formula  space group  case  functional  remark  result
trigonal Cd₄Mg₂S₃Se₃  P3m1  -  PET-MAD-S 1.6 (machine-learned potential)  -  lowest zone-center optical phonon frequency (negative if imaginary) 25.53 cm^-1
tetragonal ZnLi  P4/mmm  -  DFT-PBE  -  theoretical bandgap 0.0 eV
CdI2-type SnSe₂  -  uniaxial [11̄00] strain of +2%  PBE+D3(BJ)  without LO-TO splitting  highest-frequency Γ mode without LO–TO splitting 235 cm^-1
hexagonal AgLa₃  P6₃/mmc  under 1 GPa  DFT-PBEsol  -  theoretical bandgap 0.0 eV
monoclinic ordered GaAs₀.₆₂₅Sb₀.₃₇₅  Cm  uniaxial [001] strain of +1.5%  PET-OMAD-S (machine-learned potential)  -  average volume per atom 25 Å³ per atom
MoReS2Te2  P-6m2  -  PBE+D3(BJ)  -  lattice constant a 3.375 Å; unit-cell parameter c 12.64 Å; volumetric mass density 8.009 g/cc; nearest-neighbor distance averaged over all atoms 2.553 Å
orthorhombic MoTi  Cmmm  uniaxial [010] strain of -2.4%  optB88-vdW  -  lowest zone-center optical phonon frequency (negative if imaginary) 169.4 cm^-1
zinc-blende GaAs  F4̄3m  under biaxial strain of -3% in the (001) plane  GFN1-xTB (tight binding)  -  energy difference ΔE with respect to the unstrained lattice 12.12 meV atom⁻¹; direction-averaged in-plane stress σ_ip (positive for tension) -2.816 GPa